First-principles data

Task: estimate the LDA result for α-stannous pyrophosphate (ε_biax = -1.5% in the (001) plane, all other strains zero).
Answer: calculated minimum direct energy gap 3.100 eV

Task: estimate the LDA result for ordered NaMg0.5Zn0.5As (P-4m2) (ε_biax = +2% in the (001) plane, all other strains zero).
Answer: calculated minimum direct energy gap 0.328 eV